DFT results

HfCu4Zn (F-43m); PBEsol+SOC; electronic DOS in a window of about ±0.4 eV centered on the Fermi energy 0.281 states/eV per atom
ordered ZnSn$_{0.5}$Si$_{0.5}$As$_2$ (I$\bar{4}$2m), (001) biaxial strain, ε = -0.8%; r2SCAN meta-GGA; strain-induced change in total energy 1.030 meV atom⁻¹; mean in-plane stress (negative in compression) -0.902 GPa